First-principles data

Q: What does r2SCAN+rVV10 give for dysprosium-doped HfO2 in the polar Pca2_1 phase, Dy on 12.5% of cation sites with compensating V_O on 3.12% of O sites (stress-free, one quasi-random Hf28Dy4O62 cell, lowest unconstrained path found for polarization reversal in 32 formula units) (remark: 4f levels left out)?
A: The V‡ per cation site is 33.88 Å³ and the calculated band gap (at the transition state) is 4.48 eV.

Task: estimate the DD-PBE0 on HSE06 geometries result for the platinum-fluorine pair (Pt(Si)–F(i)) in elemental silicon (Si) (charge 0, spin 1/2, about Cs symmetry, nucleus: Si with 4 Si at 2.33 to 2.36 Å, 3.86 Å from the atom with the most spin, mean of 2 alike) (remark: sensitive to the k-mesh; the isotropic part lacks core polarization).
Answer: Fermi-contact hyperfine coupling a for silicon-29 -21.5 MHz and ²⁹Si anisotropic HFCC A_aniso (A∥ = A_iso + 2A_aniso) -3.03 MHz

Q: What does DD-r2SCAN give for a vacancy of N next to a vacancy of Si in Si2N2O (Cmc21) (in its lowest form at each charge) (remark: not checked against measurements)?
A: The relaxation volume (charge state +1, electron reservoir at the VBM) is -17.2 Å³ and the relaxation volume in charge state +1 with the Fermi level at the conduction band minimum is -7.0 Å³.

Task: estimate the binary-encounter-Bethe (BEB) theory on Hartree-Fock orbitals with an ωB97M-V threshold result for gaseous TeCl(NCO) (name: chloro(isocyanato)tellurium) (remark: not checked against measurements).
Answer: Maxwellian-averaged ionization rate coefficient at an electron temperature of 2 eV 4.1e-16 m³/s, Maxwellian-averaged ionization rate coefficient at an electron temperature of 3 eV 2.8e-15 m³/s, Maxwellian-averaged ionization rate coefficient at an electron temperature of 5 eV 1.6e-14 m³/s and Maxwellian-averaged ionization rate coefficient at an electron temperature of 10 eV 8e-14 m³/s

Task: estimate the r2SCAN result for a Ga atom (bonded to 4 O at 1.82 to 1.87 Å) (the higher in coupling of 2 such) in non-crystalline InGaZnO4 (defect-free, quenched sample 7) (remark: such values missed their lab check; a learned potential made the glass; the sign means little, as η is near 1).
Answer: ⁷¹Ga QCC (C_Q) 15.4 MHz and electric-field-gradient (EFG) asymmetry η 0.97

Task: estimate the rev-vdW-DF2 result for the Cu_5 cluster on H-terminated 4H-SiC(0001) (one H per top-layer Si atom) (lowest form found, unreacted with the surface) (remark: the same calculation in r2SCAN+rVV10 missed its lab check; rests on an intact structure that is metastable against reacting with the surface; the program warned about an electronic state; a cluster changed between flat and heaped in this method; the flat form isn't level).
Answer: cluster binding energy per atom vs. separated adatoms on the surface (positive = bound) 1.38 eV, single-atom removal energy, referenced to an isolated adatom on the surface 1.69 eV, formation energy per atom relative to the bulk metal 1.71 eV, energy released per atom on forming the adsorbed cluster from free gas-phase atoms (positive if exothermic) 1.88 eV and splitting energy into 3-atom + 2-atom adsorbed clusters 1.60 eV

Task: estimate the rev-vdW-DF2 result for the band of the antisymmetric C-H stretch of CH3 bonded to Si (4 modes per cell) at the reacting site after the step O-H* + SiMe3Cl → O-SiMe2Cl* + CH4 on a-SiO2 with 4.1 surface OH sites per nm² (1.5 nm² cell) (remark: one small patch, and a learned potential made the glass; the product may have lower forms).
Answer: bond length averaged over the stretching bonds 1.102 Å

Task: estimate the r2SCAN result for an O atom (bonded to 1 Ga and 3 Zn; 3.15 Å from the defect) at an O vacancy holding one H (charge -1; as H on metal; the missing O was bonded to 1 In, 1 Ga and 1 Zn; nearest metals Ga at 1.9 Å, Zn at 1.9 Å, In at 2.2 Å, In at 3.5 Å and Ga at 3.5 Å) in amorphous 2:1:2 indium-gallium-zinc oxide (remark: not checked against measurements; a learned potential made the glass; it may ionize in a larger cell; metals trap two of the electrons, and in HSE06 such forms are almost never as stable as charge +1; without the cell's charged background, about 0.2 eV higher per unit of positive charge; with the core hole its sign may differ).
Answer: initial-state O 1s core-level shift (CLS) from the mean O binding energy in the defect-free film 0.07 eV and defect-induced initial-state shift in the O 1s binding energy of the same atom 0.01 eV

Task: estimate the LDA result for yttrium-doped Hf0.5Zr0.5O2 in the polar Pca2_1 phase, Y on 6.25% of cation sites with compensating V_O on 1.56% of O sites ((111) film at -1% biaxial strain, one quasi-random Hf15Zr15Y2O63 cell, uniform polarization reversal with oxygen crossing the cation planes, through Pbcm) (remark: the same calculation in r2SCAN+rVV10 missed its lab check; real films switch at far lower fields).
Answer: E_c,int from the path's maximum slope, forward direction 17.6 MV/cm and backward intrinsic coercive field (maximum-slope estimate from the switching path) 16.5 MV/cm

Task: estimate the rev-vdW-DF2 result for CH3NCH2 adsorbed on the Si/Ti termination of Ti5Si3(0001) (remark: this method missed its lab check on binding energies; the program warned about an electronic state).
Answer: adsorption Gibbs free energy ΔG_ads(T, p) at T = 200 °C and p = 10 Pa, harmonic approximation -1.52 eV, adsorption Gibbs free energy ΔG_ads(T, p) at T = 300 °C and p = 10 Pa, harmonic approximation -1.24 eV and adsorption Gibbs free energy ΔG_ads(T, p) at T = 400 °C and p = 10 Pa, harmonic approximation -0.96 eV

Task: estimate the r2SCAN result for a substitutional boron impurity (B(C)) in cubic diamond (carbon) (neutral, 1 unpaired electron) (remark: rough, as its electronic state depends on the k-points).
Answer: interatomic separation r(B-C) for the 3 C atoms closest to B 1.57 Å and interatomic distance r(B–C) to the 4th closest C atom 1.61 Å

Q: What does a mean-field microkinetic model on rev-vdW-DF2 (worse than guessing on published processes) give for thermal ALD of rhodium on Rh(111) with [RhCl(CO)2]2 as the precursor, followed by CH3CH2I and then H2 (doses: 10 Pa for 2 s then 100 Pa for 10 s then 100 Pa for 10 s, with 5 s purges) (remark: this model missed its lab check; the model has no sink for the precursor's carbon, so any that stays limits growth; self-limited growth)?
A: The net Rh deposition per ALD cycle at 100 °C is 0.24 atoms/nm² and the net Rh deposition per ALD cycle at 200 °C is 4.5 atoms/nm².

Task: estimate the optB88-vdW//rev-vdW-DF2 result for CH3NCH2 adsorbed on the Si-terminated (10-11) surface of hexagonal MoSi2 (remark: the same calculation in rev-vdW-DF2 missed its lab check).
Answer: E_ad (negative = bound) -1.99 eV and reaction energy to form it from the gases CH4, NH3 and H2 1.06 eV

Q: What does HSE06 on r2SCAN geometries give for SiC (polytype 3C, space group F-43m, dopant Al, C-site dopant occupancy 3.12%, concentration 1.5×10²¹ cm⁻³) (periodic array of neutral dopants, at the undoped r2SCAN lattice, no spin-orbit coupling) (remark: not checked against measurements; the valence band edge is ill-defined)?
A: The doping-induced shift of the lowest level of the split valence band edge (majority spin) is -0.306 eV, the spectral weight of the lowest majority-spin VBM-derived level is 74 %, the doping-induced shift of the second-lowest level of the split valence band edge (majority spin) is 1.223 eV and the share of the valence-band-edge spectral weight in its second-lowest split component (majority spin) is 22 %.

Task: estimate the PBE0-D3(BJ)//ωB97X-D3(BJ) result for gaseous Sn(OtBu) (name: (tert-butoxo)tin) (remark: not checked against measurements).
Answer: vertical ionization energy 6.48 eV, adiabatic ionization potential 6.25 eV, VEA 0.81 eV, electron affinity (adiabatic) 0.97 eV and anion vertical detachment energy 1.04 eV

Task: estimate the r2SCAN result for the silicon-vacancy pair (Si(N)–V(N)) in beta-trisilicon tetranitride (P63/m) (on the N site with 3 Si neighbours at a mean 1.74 Å and the N site with 3 Si neighbours at a mean 1.74 Å, net spin 1 μB at charge -1 and 0 μB at charge -2) (remark: one charge is never the lowest (negative U); this method missed its lab check).
Answer: (1-/2-) level relative to the valence band maximum 3.05 eV and (1-/2-) level's depth below the conduction band minimum 1.94 eV